DFT results

Q: What does DFT (LDA) give for zinc blende Al0.67Sc0.33N with Y on 4.17% of the cation sites (stress-free, one quasi-random Al30Sc16Y2N48 cell) (remark: not checked against measurements)?
A: The a-axis length is 4.530 angstrom.